Simulation summary

formula; symmetry; case; theory; remark; result
titanium; P63/mmc, No. 194; suspended (0001)-oriented film, 3.01 nm in thickness,, number of atomic layers N = 13; RPBE on rescaled r²SCAN geometries; not checked against measurements; "energy per atom relative to the bulk crystal at 0 K 0.131 eV per atom; excess energy per unit nominal surface area at 0 K 1.79 J m-2"
Nb3Al; Pm-3n; free-standing 0.46 nm diameter [110] nanowire, 7 atoms per repeat, as Al2Nb5; PBEsol on rescaled r²SCAN geometries; not checked against measurements; "energy per atom relative to the bulk crystal at 0 K (excess atoms referenced to Al metal) 2.385 eV per atom; surface energy per nominal area at 0 K (excess atoms referenced to Al metal) 2.55 J m-2"
rhenium; P63/mmc, No. 194; free-standing [10-10] NW (diameter 0.56 nm), 8 atoms per unit cell; RPBE on rescaled r²SCAN geometries; not checked against measurements; "energy per atom relative to the bulk crystal at 0 K 2.026 eV per atom; excess energy per unit nominal surface area at 0 K 3.04 J m-2"
AlOs; Pm-3m, No. 221; suspended (100)-oriented film, 0.45 nm in thickness,, 3 atomic layers, symmetric Al termination; r2SCAN meta-GGA; "not checked against measurements; the relaxation wasn't fully converged; magnetic here, unlike the bulk, perhaps spuriously"; "energy per atom relative to the bulk crystal at 0 K (excess atoms referenced to Al metal) 0.418 eV per atom; surface energy per nominal area at 0 K (excess atoms referenced to Al metal) 1.12 J m-2"
iridium; Fm-3m, No. 225; suspended (100)-oriented film, 5.01 nm in thickness,, number of atomic layers N = 26; r2SCAN meta-GGA; not checked against measurements; "energy per atom relative to the bulk crystal at 0 K 0.111 eV per atom; excess energy per unit nominal surface area at 0 K 3.12 J m-2"
Al3Ru2; I4/mmm, No. 139; free-standing [100] NW (diameter 0.63 nm), 7 atoms per unit cell, composition Al4Ru3; RPBE on rescaled r²SCAN geometries; not checked against measurements; "energy per atom relative to the bulk crystal at 0 K (excess atoms referenced to Ru metal) 1.223 eV per atom; surface energy per nominal area at 0 K (excess atoms referenced to Ru metal) 2.21 J m-2"
niobium disilicide; P6222, No. 180; suspended (10-10)-oriented film, 1.62 nm in thickness,, 23 atomic planes thick, silicon outermost on each side, initially 0.66 Å from the silicon plane beneath; PBEsol on rescaled r²SCAN geometries; not checked against measurements; "formation energy per atom relative to the bulk compound at 0 K (chemical potential of excess atoms taken from silicon in the diamond structure) 0.228 eV per atom; excess energy per unit nominal surface area at 0 K with diamond-structure silicon as the reference for surplus atoms 2.04 J m-2"
zirconium disilicide; Cmcm, No. 63; free-standing [001] NW (diameter 1.56 nm), 42 atoms per unit cell, composition Zr14Si28; r2SCAN meta-GGA; "not checked against measurements; partly reconstructed from the ideal cut"; "energy per atom relative to the bulk crystal at 0 K 0.478 eV per atom; excess energy per unit nominal surface area at 0 K 1.79 J m-2"